compound & symmetry & case & functional & result \\
\hline
La2O & P4/mmm & neutral O vacancy, 24-atom cell & HSE06 & D(E) averaged from about 0.4 eV below to about 0.4 eV above EF 0.827 states/eV per atom \\
Pt3Sn2 & Cmcm & neutral H interstitial, 30-atom cell & r2SCAN & D(E) averaged from about 0.4 eV below to about 0.4 eV above EF 0.348 states/eV per atom \\
TaMnRuGa & F-43m & neutral Mn vacancy, 32-atom cell & PBEsol & D(E) averaged from about 0.4 eV below to about 0.4 eV above EF 0.812 states/eV per atom; spin polarization around the Fermi energy -40.71 %; net μ_spin per cell 5.896 μB; highest spin magnetic moment among all atomic sites 2.558 μB \\
Hf2PtGe2 & C2/m & Fe substituting for Pt, 16.7% Fe & HSE06 & D(E) averaged from about 0.4 eV below to about 0.4 eV above EF 0.282 states/eV per atom \\